Calculated properties

B3LYP-D4/C-PCM run on second transition state in the aqueous cleavage of the Si-O bond of SiH(OSiH3)2-OSiH3 (a cluster model of hydrogen silsesquioxane) by OH⁻, 3 further explicit waters, etchant at 1 mol/L, associative path; at this point: Si-O breaks finished: interatomic distance r(Si-O) for the bond to the departing group = 2.439 Å, imag. freq. (abs. value) = 113 cm^-1
B3LYP-D4/C-PCM run on the second transition state in the aqueous cleavage of the Si-O bond of SiF3-OSi(OH)3 (a cluster model of SiO2) by H2F3⁻, 3 further explicit waters, etchant at 1 mol/L, associative path; at this point: Si-F forms and H transfer finished: interatomic distance r(Si-O) for the bond to the departing group = 1.709 Å, imag. freq. (abs. value) = 70 cm^-1, length of the partially formed Si-F bond = 2.567 Å, angle θ between the incipient bond and the bond to the leaving group (LG) = 79 deg
B3LYP-D4/C-PCM run on first intermediate in the aqueous cleavage of the Si-O bond of SiF-O at a corner of the cage Si4O6, whose other corners bear H (a cluster model of SiO2) by acid hydrolysis with H3O⁺, 3 further explicit waters, etchant at 1 mol/L, associative path; at this point: adduct finished: interatomic distance r(Si-O) for the bond to the departing group = 1.671 Å
B3LYP-D4/C-PCM run on second TS of hydrolytic Si–O bond scission by H2O in aqueous Si(OH)3-OSiH3 (a molecular model of SiO2), 6 further explicit waters, in pure water, associative path; at this point: H transfer finished: interatomic distance r(Si-O) for the bond to the departing group = 1.882 Å, imag. freq. (abs. value) = 552 cm^-1